Formula; Symmetry; Functional; Result
Cu₂CoAl₂; I4/mmm; PBEsol+DMFT; computed energy band gap 0.00 eV
Ta₃SBr₇; Cm; r2SCAN+D3(BJ); "reflectance at 589 nm 23.49 %; index of refraction at 589 nm 2.877; imaginary part of the refractive index at 589 nm 0.104; index of refraction at 193 nm 2.522; imaginary part of the refractive index at 193 nm 1.153"